Simulation summary

- BaO2S4Sr5 in Cm: DFT-LDA (remark: doubtful: it includes the strain energy of another functional's geometry) ΔEf -2.46 eV per atom
- Br3Cl2In2Tl3 in Cm: r²SCAN+rVV10 (remark: doubtful) electron effective mass m* 0.30 m₀
- Pt3S4Se2 in C2/m: MS-B86bl (remark: doubtful: it includes the strain energy of another functional's geometry) ΔEf -0.28 eV per atom
- BaCaGe2Zn2 in P-3m1: r2SCAN meta-GGA minimum optical phonon frequency ω_min at the Γ point (imaginary modes negative) 75.18 cm^-1
- SnSiSe4 in P-1: HSE06+D3(BJ) theoretical band gap 0.64 eV
- CaMg5Se6 in C2/m: GGA-PBEsol theoretical direct band gap 2.392 eV
- Ge3N2O3 in Cmcm: r2SCAN meta-GGA K0 185 GPa
- AsPSn2Sr2 in Pm: r2SCAN meta-GGA density of electronic states g(E) within roughly 0.4 eV on either side of the Fermi level 0.413 states/eV per atom, maximum phonon frequency at Γ (simulation cell) 250.3 cm^-1
- Al4Pt2Rh in R-3m: HSE06 hybrid DFT ΔEf -1.23 eV per atom
- MgScInGa in Pmmm: HSE12s density of electronic states g(E) within roughly 0.2 eV on either side of the Fermi level 0.256 states/eV per atom, mean Fermi speed 8.980 10⁵ m/s, VRH shear modulus G 50.48 GPa, Young's modulus (Voigt–Reuss–Hill average) 121.0 GPa, ν (Hill average) 0.198, longitudinal wave speed cL in a polycrystal 5.060 km s⁻¹
- As2Ga3In3Sb4 in P3m1: PET-MAD-S 1.6+D3(BJ) (machine-learned potential) (remark: without LO-TO splitting) highest phonon wavenumber at q = 0 (without LO–TO splitting) 232 cm^-1
- zinc-blende CdSe in F-43m: AFQMC cohesion energy 2.591 eV per atom [experimental value: CdSe (P63mc): cohesive energy = 2.46 eV per atom (Born-Haber cycle)]
- CaGeLa2O in P4/mmm: WC theoretical band gap 0.00 eV
- SnPb3 in Pm-3m: DFT-LDA mean atomic volume 28.2 Å3/atom
- AlAs2Ga2N in Cm: r2SCAN meta-GGA density of electronic states g(E) within roughly 0.4 eV on either side of the Fermi level 0.076 states/eV per atom
- Pt2CdCu in P4mm: rev-vdW-DF2 mean atomic volume 15.6 Å3/atom
- CaCdCu4 in F-43m: r2SCAN meta-GGA intrinsic resistivity at 300 K 13.0 μΩ·cm
- I5InK4 in I4/m: SCAN0 theoretical band gap 4.30 eV
- AlN2Y in P2/m: GGA-PBEsol harmonic mean of the directional hole effective masses 0.392 m₀, VRH shear modulus G 112.5 GPa, Young's modulus (Voigt–Reuss–Hill average) 279.8 GPa, ν (Hill average) 0.243, longitudinal wave speed cL in a polycrystal 8.000 km s⁻¹
- C2Nb3P2Zr in P3m1, at the lattice parameters of TiNb3C2P2: GGA-PBEsol (remark: without LO-TO splitting) highest phonon wavenumber at q = 0 (without LO–TO splitting) 664 cm^-1
- Cd2Se4TeZn3 in R3m, at the lattice parameters of Mg2Zn3Se4Te: r2SCAN meta-GGA minimum optical phonon frequency ω_min at the Γ point (imaginary modes negative) 17.82 cm^-1
- Ta2AuZn in P4/mmm: GGA-PBEsol minimum optical phonon frequency ω_min at the Γ point (imaginary modes negative) 92.14 cm^-1, phonon-induced electrical resistivity in the c direction at 300 K 27.02 μΩ·cm, e-ph coupling constant 0.632
- Ba3O7Sc2 in I4/mmm: optPBE-vdW mean atomic volume 16.1 Å3/atom
- Al3Rh in P4/nmm: PET-OMat-S (machine-learned potential) minimum optical phonon frequency ω_min at the Γ point (imaginary modes negative) 46.24 cm^-1